Simulation summary

When Cu2Al2CrSe5 [C2] is calculated with r²SCAN+rVV10, the density ρ is 4.81 g/cm3, the E_coh is 3.95 eV atom⁻¹ and the N(EF) is 0.129 per eV per atom.
We ran r²SCAN+rVV10 on Na2SnSe3 [Imm2] and found that its density ρ is 3.56 g/cm3 and its E_coh is 3.16 eV atom⁻¹. When Na2SnSe3 (monoclinic) is measured, the density is 3.92 g/cm³ (experimental density).
When CaNiC2 [Cc] is calculated with r2SCAN, the density ρ is 4.09 g/cm3, the E_compound − E_competing phases is -74 meV per atom and the E_coh is 5.76 eV atom⁻¹.
When Sr(IO3)2 [P-3c1] is calculated with r²SCAN+rVV10, the density ρ is 4.73 g/cm3, the E_compound − E_competing phases is 77 meV per atom and the E_coh is 3.56 eV atom⁻¹. As measured, Sr(IO3)2 (P-1) has a density of 5.045 g/cm³ (288 K).
When BaGa2SiS6 [P1] is calculated with r²SCAN+rVV10, the density ρ is 3.64 g/cm3, the E_compound − E_competing phases is -18 meV per atom and the E_coh is 4.40 eV atom⁻¹. In the lab, BaGa2SiS6 (trigonal, R3) shows a density of 3.622 g/cm³ (calculated from lattice parameters, X-ray).
We ran r²SCAN+rVV10 on CaCdSi2O4(OH)4 [P1] and found that its density ρ is 3.72 g/cm3, its E_compound − E_competing phases is 20 meV per atom and its E_coh is 5.01 eV atom⁻¹.
We ran r2SCAN on Mn3C [Pnma] and found that its density ρ is 6.84 g/cm3, its E_compound − E_competing phases is 98 meV per atom, its E_coh is 4.30 eV atom⁻¹ and its N(EF) is 0.54 per eV per atom. Experimentally, it has a density of 7.53 g/cm³ (X-ray).
We ran PBEsol on Cu3Au-type NiPt3 and found that its density ρ is 19.12 g/cm3 and its N(EF) is 1.70 per eV per atom.
When patronite VS4 is calculated with r²SCAN+rVV10, the density ρ is 2.83 g/cm3, the E_compound − E_competing phases is -29 meV per atom and the E_coh is 4.11 eV atom⁻¹. When VS4 (C2/c) is measured, the density is 2.81 g/cm³ (patronite).
When corundum-type Rh2O3 (spin polarization neglected) is calculated with PBE, the density ρ is 7.77 g/cm3 and the E_coh is 4.83 eV atom⁻¹. Measurements on Rh2O3 (rhombohedral, R-3c) find a density of 8.2 g/cm³.
We ran r²SCAN+rVV10 on BaMn2Sn2 [I4/mmm] and found that its density ρ is 6.16 g/cm3, its E_compound − E_competing phases is -18 meV per atom, its E_coh is 3.67 eV atom⁻¹ and its N(EF) is 0.15 per eV per atom.
When ScSI [P3m1] is calculated with PBE, the density ρ is 3.56 g/cm3, the E_compound − E_competing phases is 50 meV per atom and the E_coh is 4.42 eV atom⁻¹.
We ran PBE on Li3Hg [Fm-3m] and found that its density ρ is 5.25 g/cm3, its E_compound − E_competing phases is -23 meV per atom, its E_coh is 1.54 eV atom⁻¹ and its N(EF) is 0.42 per eV per atom.
When Ni2As [P4/nmm] is calculated with r2SCAN, the density ρ is 8.61 g/cm3, the E_coh is 4.27 eV atom⁻¹ and the N(EF) is 0.90 per eV per atom.
We ran r2SCAN on SrTaO2N [Imma] and found that its density ρ is 7.97 g/cm3 and its E_coh is 6.66 eV atom⁻¹.
When rhombohedral KNbO3 [R3m] is calculated with r2SCAN, the density ρ is 4.59 g/cm3, the E_compound − E_competing phases is -65 meV per atom and the E_coh is 5.94 eV atom⁻¹. In the lab, KNbO3 (orthorhombic, Amm2) shows a density of 4.621 g/cm³ (single crystal).